Simulation summary

crystal	case	method	remark	result
InSb (F-43m) with Si replacing 6.25% of the In atoms (9.0×10²⁰ cm⁻³)	periodic array of neutral dopants, at the undoped r2SCAN+rVV10 lattice	r2SCAN	the same calculation in HSE06 missed its lab check	[m_opt(SOC) − m_opt(no SOC)]/m_opt(no SOC) for the rigid-band pristine host with the same number of electrons 1 %
GaAlAs2:Cd (P-4m2, 12.5% of Ga sites, [Cd] = 1.4×10²¹ cm⁻³)	ordered alloy, periodic array of neutral dopants, at the undoped r2SCAN lattice	r2SCAN	the same calculation in HSE06 missed its lab check	spin-orbit-induced change in the Drude effective mass of the dopant-free host with the same number of holes in rigid bands 19 %
Zn2SnO4 (P4122) with Sb at 3.1×10²¹ cm⁻³ on 25% of Sn sites	periodic array of neutral dopants, at the undoped r2SCAN lattice	r2SCAN	the same calculation in HSE06 missed its lab check	[m_opt(SOC) − m_opt(no SOC)]/m_opt(no SOC) for the rigid-band pristine host with the same number of electrons 0.0 %
GaAs (F-43m) with Ca replacing 1.56% of the Ga atoms (3.4×10²⁰ cm⁻³)	periodic array of neutral dopants, at the undoped r2SCAN lattice	r2SCAN	the same calculation in HSE06 missed its lab check	spin-orbit-induced change in the Drude effective mass of the dopant-free host with the same number of holes in rigid bands 23 %